KTmS2 (R-3m) by SCAN+rVV10 -> net moment 0.50 μB/atom
monoclinic Tl₂RuCl₂Br₄ (C2/m), (001) surface plane, 5.8 Å thin film by r²SCAN -> net moment 0.22 μB/atom
tetragonal LiFeCl₄ (I4̄), (100) surface plane, 5.6 Å thin film by r²SCAN -> net moment 0.83 μB/atom
trigonal Mn₉Si₂Ge (P3̄m1) by r2SCAN+rVV10 -> net moment 2.09 μB/atom
NiPdF10 (P-1) by TM -> net moment 0.33 μB/atom
trigonal CoPt₂Ni₃ (P3̄m1) by HSE (remark: doubtful: the run may have ended in a false, metastable or unconverged electronic or spin state) -> net moment 0.82 μB/atom
tetragonal chromium(III) phosphide (I4₁md), (100) surface plane, 9.0 Å thin film by DFT-LDA -> net moment 0.39 μB/atom
tetragonal Li₂Cd₂Ti (P4/m) by GGA-PBEsol -> net moment 0.30 μB/atom
CrMoPt2Ni12 (Cmmm) by HSE -> net moment 0.77 μB/atom
tetragonal TiVGe (P4/nmm), (001) surface plane, 14.0 Å thin film by DFT-LDA -> net moment 0.00 μB/atom
CaCu5-type YCo₅ by r²SCAN -> net moment 1.31 μB/atom; vs observed: saturation moment per atom = 1.37 μB (CaCu5 type, 1.4 K)
monoclinic Fe₁₀Si (C2/m) by GGA-PBEsol -> net moment 1.82 μB/atom